Q: What does optB88-vdW//rev-vdW-DF2 give for the bond scission of adsorbed HCN that gives CH* and N* on rhodium (111) (remark: the same calculation in rev-vdW-DF2 missed its lab check)?
A: The activation barrier from the adsorbed reactant is 0.94 eV and the energy of the transition state relative to the gas-phase reactant is -0.48 eV.

Task: estimate the r2SCAN+rVV10 result for a substrate-free Hf0.5Zr0.5O2 film 2 cation layers thick, cut parallel to the (001) plane of the monoclinic P21/c crystal (alternating Hf and Zr planes, 2 H2O adsorbed per 27 Å² cell on each surface) (remark: not checked against measurements; sensitive to the arrangement of H).
Answer: mean bond length in cation layer 1 (counted from the face with the higher vacuum level) 2.139 Å and mean bond length in cation layer 2 (counted from the face with the higher vacuum level) 2.135 Å

Task: estimate the ωB97M-V//r2SCAN+rVV10 result for Si(nPr)(OMe)3 adsorbed on Si(100)-(2×1), with one Cl on each dimer atom (molecular adsorbate, areal density 0.42 nm⁻²) (remark: not checked against measurements).
Answer: adsorption energy (negative if bound) -0.55 eV

Q: What does LDA give for tetragonal (P42/nmc) HfO2 with Ca on 3.12% of the cation sites and compensating vacancies on 1.56% of the O sites (clamped to the polar phase's (111) plane at 0% biaxial strain, in its own lowest orientation, one quasi-random Hf31CaO63 cell) (remark: the same calculation in r2SCAN+rVV10 missed its lab check; the tetragonal cell is distorted, and is tetragonal only on average; linear only in small fields)?
A: The mean static permittivity (at fixed strain) is 30.9, the static permittivity normal to the film (at fixed strain, with its fourfold axis at about 55° to the film's normal) is 36.4, the lowest principal static permittivity (at fixed strain) is 22.4, the middle principal static permittivity (at fixed strain) is 29.6 and the highest principal static permittivity (at fixed strain) is 40.6.

Q: What does rev-vdW-DF2 on r2SCAN+rVV10 geometries give for the reaction P-O + HF → P-F + H-O of one molecule with one P-O bond in borophosphosilicate glass with three B and two P to 14 Si (modelled as Si28B6P4O75) (at one 1.57 Å bond picked as typical, with the attacked P bonded to 4 O, and the leaving O to 1 P and 1 Si at an angle of 134° to the bond) (remark: not checked against measurements; the glass is a bond-switching model)?
A: The energy of the molecule beside the bond before it reacts (relative to the free gas and the empty glass) is -0.53 eV.

Task: estimate the r²SCAN result for a freestanding 1.89 nm thick membrane with (111) surface orientation, made of Al3Sc (No. 221) (8 layers of atoms, upper face decorated with ordered hydrogen adatoms (3.5 nm⁻²), J ∥ [1-21], T = 300 K) (remark: not checked against measurements).
Answer: ballistic conductance per width 7.87 G₀/nm, ballistic conductance per cross-sectional area 0.323 ×10¹⁵ S/m², ratio to the bulk's ballistic conductance per area 0.575, ratio to the bulk's conductivity (at the same constant relaxation time) 0.340 and ratio to the clean film's ballistic conductance (along the same crystal direction) 0.854

Task: estimate the CCSD(T)//ωB97X-D3(BJ) result for the gas-phase dissociation GeMe2 → GeMe + CH3 (remark: not checked against measurements; a structure keeps a stray imaginary mode).
Answer: bond dissociation energy at 0 K 2.74 eV

Q: What does ωB97M-V//r2SCAN+rVV10 give for the reaction Hf* + F* + SiCl4(g) → HfCl* + SiFCl3(g) at a top Hf atom (originally bonded to already come out onto the surface, 6.3 Å from its site, and has 6 F) on F-covered monoclinic HfO2(-111), 18.3 F atoms/nm² (rebuilt surface, 1.31 nm² simulation cell) (remark: not checked against measurements; the surface has many rebuilt forms, and lower ones may exist; the surface is metastable, as it has a lower form)?
A: The reaction energy of the ligand's uptake is -0.32 eV.